Computed values

| Compound | Case | Functional | Remark | Result |
|---|---|---|---|---|
| bare NiSi(010), in the setting Pnma, whose b is the shortest axis | surface Ni atom (bonded to 5 Si, and to N of the adsorbate; 1.7 Å below the adsorbate-free surface's top heavy atom) beside reacted NO (split into N (on Ni and Si) and O (on Si)), coverage 0.89 per nm² | PBEsol ΔSCF on r2SCAN+rVV10 geometries | its lab check passed, but had no case like this; the thin slab distorts; the surface is metastable, as it has a lower form; its calibration, in a metal, may not carry over; other products may be lower | core-level Ni 2p3/2 binding energy (from the Fermi level, calibrated to one measured line) 853.20 eV |
| clean (110)-oriented NiAl surface | surface Ni atom (bonded to 6 Al and 4 Ni, and to C of the adsorbate; level with the adsorbate-free surface's top heavy atom) beside reacted Ni(CO)4 (split into C3NiO3 (on Al and Ni) and CO (on Ni)), 1.08 nm⁻² coverage | r2SCAN ΔSCF on r2SCAN+rVV10 geometries | its lab check passed, but had no case like this; other products may be lower | core-level Ni 2p3/2 binding energy (from the Fermi level, calibrated to one measured line) 853.77 eV; core-level Ni 2p3/2 binding-energy shift (relative to the substrate's own line) 0.90 eV; initial-state part of the Ni 2p3/2 shift (relative to the substrate's own line) 0.97 eV; final-state (screening) part of the Ni 2p3/2 shift (relative to the substrate's own line) -0.07 eV |